Calculated properties

crystal, symmetry, case, method, heat of formation [eV/atom]
rhombohedral TiMoReB6, "R3m, #160", no spin, DFT (r2SCAN), -0.57